{"compound": "Ba₃Ga₄Ge₂", "space_group": "C2/m", "method": "WC", "density of states N(E) averaged over approximately EF ± 0.2 eV [states/eV per atom]": 0.423}
{"compound": "Fe₇Ni₃", "space_group": "C2/m", "system": "under uniaxial strain of +2% in the [001] direction", "method": "EAM (force field)", "mean atomic volume [Å3/atom]": 10.6}